DFT results

1. Hf3Cu4Si4 in Immm: DFT (r2SCAN) absorption of a small sphere in water (400 to 700 nm) 14 μm²/μm³, absorption of a small sphere in water (700 to 1350 nm) 6.3 μm²/μm³
2. Ag2CuSiSe4 in I-4: DFT (r2SCAN) formation energy -0.29 eV/atom
3. Hg2WO4 (mercurous tungstate) in C2/c: DFT (r2SCAN) mean Bader basin volume (Hg) 24.7 Å³, mean Bader basin volume (W) 9.4 Å³, mean Bader basin volume (O) 14.0 Å³
4. PbPrO2Cl in P21/m: DFT (r2SCAN) electron density of states mass 1.4 m_e, effective density of conduction states at 300 K 4.2e+19 per cm³, distance to the next conduction band 0.73 eV, hole mass 2.2 m_e, hole density of states mass 2.3 m_e, effective density of valence states at 300 K 8.9e+19 per cm³
5. C12H24B2F8Na5NdO21 in R32: r2SCAN+rVV10 mean Bader basin volume (Na) 8.1 Å³, mean Bader basin volume (Nd) 15.0 Å³, mean Bader basin volume (H) 4.2 Å³, mean Bader basin volume (B) 1.0 Å³, mean Bader basin volume (C) 6.4 Å³, mean Bader basin volume (O) 16.2 Å³
6. Ca2Ir2ZnIn3 in Cm: DFT (r2SCAN) mean Bader charge (Ca) 1.39 e, mean Bader charge (Ir) -1.58 e, mean Bader charge (Zn) 0.03 e, mean Bader charge (In) 0.12 e
7. ThTeS in Pnma: r2SCAN+rVV10 formation energy -1.98 eV/atom
8. LaMg11Ni in C2/m: DFT (r2SCAN) elastic constant (C44) 43.6 GPa, elastic constant (C55) 26.7 GPa, elastic constant (C66) 18.4 GPa, elastic constant (C15) 3.1 GPa, elastic constant (C25) -5.8 GPa, elastic constant (C35) 2.2 GPa
9. AgMoTeO6 in P-31c: DFT (r2SCAN) bulk modulus 79 GPa
10. MgSnBr4 in P2/m: hybrid DFT (HSE06) calculated band gap 3.11 eV
11. Rb4PuO5 in I4/m: r2SCAN+U calculated least direct gap 1.52 eV, calculated band gap with spin-orbit coupling 1.35 eV
12. LiTlNpS3 in Cmcm: DFT (r2SCAN) field gradient Vzz (Li) -0.086 ×10²¹ V/m², field gradient's asymmetry (Li) 0.52, quadrupole coupling size (Li) 0.083 MHz, highest NQR line (Li) 0.043 MHz, field gradient Vzz (Tl) -4.18 ×10²¹ V/m², field gradient's asymmetry (Tl) 0.61